{"compound": "ligand detachment step from Ru(C6H6)(chd)* to chd* + Ru(C6H6)* at the Ru(10-11) surface", "system": "chd: 1,3-cyclohexadiene", "method": "r2SCAN+rVV10//rev-vdW-DF2", "remark": "the same calculation in rev-vdW-DF2 missed its lab check; the path may rise further; only an estimate, as no saddle converged", "activation barrier from the adsorbed reactant [eV]": 1.26, "energy of the transition state relative to the gas-phase reactant [eV]": -1.09}
{"compound": "BH2OC(CH3)(CHC(CH3)(O))* → acac* + BH2* on Ir(100)", "system": "acac: acetylacetonate", "method": "optB88-vdW//rev-vdW-DF2", "remark": "the same calculation in rev-vdW-DF2 missed its lab check; a bond is so stretched that an adsorbate may be little more than its pieces; a lower, chelated state may have been missed; the barrier may be far too high, as the path may not begin at the reactant's lowest pose; a reactant or product has no intact minimum; further bonds break past the saddle", "activation barrier from the adsorbed reactant [eV]": 1.38}
{"compound": "the reaction ZrCl4* → ZrCl3* + Cl* on Al-terminated D023-ZrAl3(110)", "method": "optB88-vdW//rev-vdW-DF2", "remark": "the same calculation in rev-vdW-DF2 missed its lab check", "activation barrier from the adsorbed reactant [eV]": 0.95, "energy of the transition state relative to the gas-phase reactant [eV]": -1.48}
{"compound": "the reaction cyclo[C(CH3)CH2CH2CH2CH2]* → cyclo[C(CH3)CH2CH2CH2CH]* + H* on Hf/N-terminated HfN(100)", "method": "RPBE//rev-vdW-DF2", "activation barrier from the adsorbed reactant [eV]": 1.18}
{"compound": "the reaction CH3OH* → CH3O* + H* on Mo(110) precovered with 6.2 I per nm²", "system": "1.12 nm² cell", "method": "r2SCAN+rVV10//rev-vdW-DF2", "remark": "the same calculation in rev-vdW-DF2 missed its lab check on clean surfaces' barriers", "activation barrier from the adsorbed reactant [eV]": 0.39, "reverse activation barrier from the separately adsorbed products [eV]": 1.89, "energy of the transition state less that on the clean surface, both relative to the gas [eV]": 0.50}
{"compound": "loss of one H atom from adsorbed CH3CHOH to the Ni(111) surface, leaving CH3CHO* and H*", "method": "RPBE//rev-vdW-DF2", "activation barrier from the adsorbed reactant [eV]": 0.75}
{"compound": "reaction Al(dmap)I2* → AlI2* + dmap* on Al/Cu-terminated η2-CuAl(001) (axes b < c < a)", "system": "dmap: 1-dimethylamino-2-propoxide", "method": "RPBE//rev-vdW-DF2", "activation barrier from the adsorbed reactant [eV]": 0.71, "energy of the transition state relative to the gas-phase reactant [eV]": -0.01}
{"compound": "elementary step SiH2I2* → SiHI2* + H* on CoSi(100) (Co/Si termination) precovered with 1.9 ethylcyclopentadienyl (EtCp) per nm²", "system": "slab cell with a surface area of 1.56 nm²", "method": "RPBE//rev-vdW-DF2", "remark": "it may split as it lands", "activation barrier from the adsorbed reactant [eV]": 0.19}
{"compound": "Rh(CH2CHCH2)(CO)2* → Rh(CH2CHCH)(CO)2* + H* on Rh(211) precovered with 11.2 H/nm²", "system": "slab cell with a surface area of 1.07 nm²", "method": "rev-vdW-DF2", "remark": "this method missed its lab check on clean surfaces' barriers; the layer rearranges into a higher form than its reference, and a lower one may exist", "activation barrier from the adsorbed reactant [eV]": 0.58, "energy of the transition state relative to the gas-phase reactant [eV]": -2.76}
{"compound": "surface reaction Al(C2H5)3Cl* → Al(C2H5)2Cl* + C2H5* on θ-phase CuAl2(101) (Al/Cu termination)", "method": "optB88-vdW//rev-vdW-DF2", "remark": "the same calculation in rev-vdW-DF2 missed its lab check; an earlier saddle may be higher; only an estimate, as no saddle converged", "activation barrier from the adsorbed reactant [eV]": 0.16}
{"compound": "decomposition of surface-bound Ir(CH2CHCH2) to surface-bound Ir(CH2CHCH) and H on Si-terminated IrSi(011) (b < a < c) bearing an Cl precoverage of 2.5 per nm²", "system": "slab cell with a surface area of 1.57 nm²", "method": "optB88-vdW//rev-vdW-DF2", "remark": "the same calculation in rev-vdW-DF2 missed its lab check on clean surfaces' barriers; the barrier may be too low, as DFT didn't follow the whole path", "activation barrier from the adsorbed reactant [eV]": 1.96, "reverse activation barrier from the separately adsorbed products [eV]": 1.22, "energy of the transition state less that on the clean surface, both relative to the gas [eV]": 0.10}
{"compound": "acac* → CH3C(O)CHC(CH2)O* + H* step on the Al/Ru-terminated (110) facet of RuAl", "system": "acac: acetylacetonate", "method": "RPBE//rev-vdW-DF2", "activation barrier from the adsorbed reactant [eV]": 0.64}